compound & case & method & remark & mean bond length in cation layer 1 (counted from the surface, mean of both faces) [Å] & mean bond length in cation layer 2 (counted from the surface, mean of both faces) [Å] & mean bond length in cation layer 3 (counted from the surface, mean of both faces) [Å] \\
\hline
isolated slab with 6 metal-atom layers built from bulk P42/nmc ZrO$_{2}$ in the (001) orientation & H$_{2}$O adsorbed on both surfaces at 1 per 26 Å² each, indexed to lattice parameters 3.6, 3.6 and 5.2 Å & r2SCAN+rVV10 & not checked against measurements; the film left that phase as it relaxed, and what it became depends on the search & 2.119 & 2.141 & 2.146 \\